Simulation summary

Compound, Functional, Remark, Result
breakdown of CH3C(O)CCHC(CCH)CH(C)CH2 already adsorbed on ruthenium (10-15) into CH2CH(C)C(CCH)CHC* and CH3CO*, harmonic transition-state theory on RPBE//rev-vdW-DF2, -, log10 of the rate constant of the forward reaction in s⁻¹ at 200 °C 6.6; log10 of the rate constant of the forward reaction in s⁻¹ at 300 °C 7.7; log10 of the rate constant of the forward reaction in s⁻¹ at 400 °C 8.5; log10 of the reverse reaction rate per site in s⁻¹ at unit coverages and 300 °C 8.8
AlI_ads → Al_ads + I_ads on the (110) surface of molybdenum, harmonic transition-state theory on rev-vdW-DF2, this method missed its lab check on barriers, log10 of the rate constant of the forward reaction in s⁻¹ at 200 °C 12.1; log10 of the rate constant of the forward reaction in s⁻¹ at 300 °C 12.1; log10 of the rate constant of the forward reaction in s⁻¹ at 400 °C 12.1; log10 of the reverse reaction rate per site in s⁻¹ at unit coverages and 300 °C 8.3; log10 of the reactive sticking coefficient at 300 °C 0.0